First-principles data

CH3O-covered Si-terminated C49-TiSi2(021) surface (cell axes a < c < b), supercell area of 1.36 nm² by rev-vdW-DF2 (remark: the surface itself rearranges; at best metastable in rev-vdW-DF2; may be far too high, as forms that rebuild the surface were set aside) => Φ at 11.1 adsorbates per nm² 2.61 eV, adsorbate Bader charge, averaged over the adlayer, at 11.1 adsorbates/nm² -0.83 e, Φ at 13.3 adsorbates per nm² 2.36 eV, adsorbate Bader charge, averaged over the adlayer, at 13.3 adsorbates/nm² -0.83 e
adsorbed layer of Br atoms on Al-terminated Al3Ti(110), supercell area of 1.4 nm² by rev-vdW-DF2 (remark: lies above a mixture of thinner and denser layers in rev-vdW-DF2) => Φ at 5.7 adsorbates per nm² 5.16 eV, adsorbate Bader charge, averaged over the adlayer, at 5.7 adsorbates/nm² -0.76 e
initially bare Ag(100), after adsorbing 18.1 Br per nm², 1.33 nm² cell by RPBE//r2SCAN+rVV10 (remark: a rebuilt layer, which a real surface needn't reach; r2SCAN+rVV10 missed its lab check on level shifts) => work function (WF) 5.80 eV, Δφ vs. the unmodified surface 1.76 eV
NO on TiN(100) with mixed N/Ti termination, supercell area of 1.07 nm² by rev-vdW-DF2 => Φ at 16.8 adsorbates per nm² 6.20 eV, adsorbate Bader charge, averaged over the adlayer, at 16.8 adsorbates/nm² -0.37 e
NO on Al3Sc(111) with mixed Al/Sc termination, supercell area of 1.16 nm² by rev-vdW-DF2 => Φ at 0.9 adsorbates per nm² 4.76 eV, adsorbate Bader charge, averaged over the adlayer, at 0.9 adsorbates/nm² -1.98 e, Φ at 3.4 adsorbates per nm² 5.83 eV, adsorbate Bader charge, averaged over the adlayer, at 3.4 adsorbates/nm² -1.95 e
copper dialuminide (I4/mcm, No. 140), freestanding (101) thin film (t = 1.87 nm), 30-atomic-layer slab, Al-terminated on both sides, unrelaxed spacing of 0.34 Å to the subsurface Cu layer by RPBE on rescaled r2SCAN geometries (remark: this method missed its lab check on elements' work functions) => WF 4.39 eV
tungsten (Im-3m, No. 229), freestanding (111) thin film (t = 0.46 nm), thickness of 5 atomic planes by PBEsol on rescaled r2SCAN geometries (remark: this method missed its lab check on elements' work functions) => WF 4.07 eV
layer of atomically adsorbed phosphorus on the (010) face of NiSi terminated by Ni and Si (indexed with b < a < c), supercell area of 1.16 nm² by rev-vdW-DF2 => Φ at 6.9 adsorbates per nm² 5.31 eV, adsorbate Bader charge, averaged over the adlayer, at 6.9 adsorbates/nm² -0.54 e, Φ at 10.4 adsorbates per nm² 5.14 eV, adsorbate Bader charge, averaged over the adlayer, at 10.4 adsorbates/nm² -0.31 e, Φ at 13.9 adsorbates per nm² 5.02 eV, adsorbate Bader charge, averaged over the adlayer, at 13.9 adsorbates/nm² -0.23 e
adsorbed OH layer on Si-terminated h-MoSi2(10-11), supercell area of 1.07 nm² by rev-vdW-DF2 => Φ at 0.9 adsorbates per nm² 4.83 eV, adsorbate Bader charge, averaged over the adlayer, at 0.9 adsorbates/nm² -0.80 e, Φ at 9.4 adsorbates per nm² 4.46 eV, adsorbate Bader charge, averaged over the adlayer, at 9.4 adsorbates/nm² -0.79 e
pristine Mo(110), full inhibitor layer of pentanenitrile (bound by BuCN → C5H8N* + ½ H2), 1.54 nm² supercell, coverage of 2.6 molecules/nm² by r2SCAN+rVV10 => surface work function 3.39 eV
adlayer of atomic Mo on Mo/N-terminated β-Mo2N(001), supercell area of 1.08 nm² by rev-vdW-DF2 (remark: the surface itself rearranges; at best metastable in rev-vdW-DF2; lies above a mixture of thinner and denser layers in rev-vdW-DF2) => Φ at 9.3 adsorbates per nm² 4.57 eV, adsorbate Bader charge, averaged over the adlayer, at 9.3 adsorbates/nm² 0.13 e
an adlayer of NO on N-terminated ε-TaN(10-11), 1.12 nm² cell by rev-vdW-DF2 (remark: the surface itself rearranges; at best metastable in rev-vdW-DF2) => Φ at 6.3 adsorbates per nm² 6.11 eV, adsorbate Bader charge, averaged over the adlayer, at 6.3 adsorbates/nm² -1.25 e
CH3C on Ti5Si3(0001) with mixed Si/Ti termination, supercell area of 1.44 nm² by rev-vdW-DF2 (remark: at best metastable in rev-vdW-DF2; a forced packing, past saturation; the program warned about an electronic state) => Φ at 9.7 adsorbates per nm² 3.46 eV, adsorbate Bader charge, averaged over the adlayer, at 9.7 adsorbates/nm² -1.44 e
pseudomorphic Ni film on Ta(110), 3-layer film by r2SCAN+rVV10 => work function (WF) 4.39 eV, shortest bond from the contact layer to a substrate Ta atom 2.49 Å, QTAIM (Bader) charge per atom of the first layer -0.43 e, abs(m_s) per atom in the topmost layer, Hirshfeld partitioning 0.84 Bohr magnetons, E_d − E_F of the surface layer -1.47 eV
γ-TiAl(110) (Al termination) with a CH3 adlayer, supercell area of 1.37 nm² by rev-vdW-DF2 (remark: the surface itself rearranges; at best metastable in rev-vdW-DF2) => Φ at 8.8 adsorbates per nm² 4.75 eV, adsorbate Bader charge, averaged over the adlayer, at 8.8 adsorbates/nm² -0.73 e, Φ at 11.7 adsorbates per nm² 4.53 eV, adsorbate Bader charge, averaged over the adlayer, at 11.7 adsorbates/nm² -0.79 e, Φ at 14.6 adsorbates per nm² 4.01 eV, adsorbate Bader charge, averaged over the adlayer, at 14.6 adsorbates/nm² -0.86 e
gold (Fm-3m, No. 225), freestanding 1.31-nm-diameter nanowire oriented along the [111] direction, 55 atoms per unit cell by DFT-r2SCAN (remark: this method missed its lab check on elements' work functions) => WF 5.08 eV